Computed values

- TeF4 in P2_12_12_1: HSE computed energy band gap 5.88 eV